Calculated properties

r2SCAN+rVV10//rev-vdW-DF2 gives the elementary step CoH(PF₃)₄* → CoH(PF₃)₃* + PF₃* over the Si termination of CoSi₂(111) in the presence of preadsorbed cobalt (6.1 atoms/nm²) (1.49 nm² cell) (remark: the same calculation in rev-vdW-DF2 missed its lab check on clean surfaces' barriers; may include the slab's own magnetism; an adsorbed state may be short-lived; the program warned about an electronic state; no saddle, as the path falls straight to the products; further bonds break past the saddle; the top lies below the separated reactants or products) a barrier along the proposed path, relative to the adsorbed reactant of -0.10 eV.
RPBE//rev-vdW-DF2 predicts that the decomposition of surface-bound O₃ to surface-bound O₂ and O on Ir(211) with 1.8 coadsorbed CH₂CHCH₂ per nm² (1.09 nm² cell) (remark: a stray imaginary mode, so a lower structure may lie near; an adsorbed state may be short-lived; it may split as it lands; no saddle, as the path falls straight to the products) has a barrier along the proposed path, relative to the adsorbed reactant of 0.01 eV.
rev-vdW-DF2 predicts that the reaction AlH3(N(CH3)3)* → AlH3* + N(CH3)3* on Al/Co-terminated CoAl(110) precovered with 3.3 PF3 per nm² (0.91 nm² cell) (remark: this method missed its lab check on clean surfaces' barriers; no saddle, and the path may rise further) has a barrier along the proposed path, relative to the adsorbed reactant of 1.05 eV and an apparent activation energy along the proposed path, relative to the reactant in the gas phase of -2.38 eV.
optB88-vdW//rev-vdW-DF2 predicts that the elementary step Co(CO)₄* → Co(CO)₃* + CO* on CoSi(100) (Co/Si termination) precovered with 5.1 CH₃ per nm² (1.17 nm² cell) (remark: the same calculation in rev-vdW-DF2 missed its lab check on clean surfaces' barriers; a pose with a barely broken bond is lower; an adsorbed state may be short-lived; it may split as it lands; the barrier may be too low, as DFT didn't follow the whole path; no saddle was found on the path) has a barrier along the proposed path, relative to the adsorbed reactant of 0.12 eV.
r2SCAN+rVV10//rev-vdW-DF2 predicts that the reaction SiBrI₃* → SiBrI₂* + I* on Si-terminated ZrSi₂(021) (axes c < a < b) (remark: the same calculation in rev-vdW-DF2 missed its lab check; an adsorbed state has a lower form, perhaps behind a barrier; no saddle, as the path falls straight to the products; the top lies below the separated reactants or products) has a barrier along the proposed path, relative to the adsorbed reactant of -0.12 eV.
RPBE//rev-vdW-DF2 predicts that the reaction Al(CH3CH(CH2)CH3)(MeCp)* → Al(CH3CH(CH2)CH3)* + (MeCp)* on Al-terminated D023-ZrAl3(110) (remark: no saddle, as the path falls straight to the products; the top lies below the separated reactants or products) has a barrier along the proposed path, relative to the adsorbed reactant of -0.13 eV.
rev-vdW-DF2 gives the reaction SiBrI* → SiBr* + I* on Si-terminated C54-TiSi2(111) (remark: this method missed its lab check; no saddle, as the path falls straight to the products) a barrier along the proposed path, relative to the adsorbed reactant of 0.13 eV.
r2SCAN+rVV10//rev-vdW-DF2 predicts that the reaction MoO2I* → MoO2* + I* on Si-terminated Mo5Si3(110) (remark: the same calculation in rev-vdW-DF2 missed its lab check; an earlier saddle may be higher; no saddle, and the path may rise further) has a barrier along the proposed path, relative to the adsorbed reactant of 0.37 eV.
optB88-vdW//rev-vdW-DF2 gives the reaction Si2Cl6* → 2 SiCl3* on Si-terminated NbSi2(10-12) precovered with 13.7 F per nm² (1.53 nm² cell) (remark: the same calculation in rev-vdW-DF2 missed its lab check on clean surfaces' barriers; the surface itself rearranges; the barrier may be too high, as the path starts above the reactants' lowest state; the layer rearranges into a higher form than its reference, and a lower one may exist; may include a further rebuilding of the surface; no saddle, and the path may rise further) a barrier along the proposed path, relative to the adsorbed reactant of 3.28 eV.